{"formula": "Ru(EtCp) adsorbed on Ru(0001)", "xc": "rev-vdW-DF2", "shortest bond from adsorbate Ru to surface Ru [angstrom]": 2.43, "longest carbon-carbon bond length in the adsorbate [angstrom]": 1.52, "largest Ru-C bond length inside the adsorbate [angstrom]": 2.30}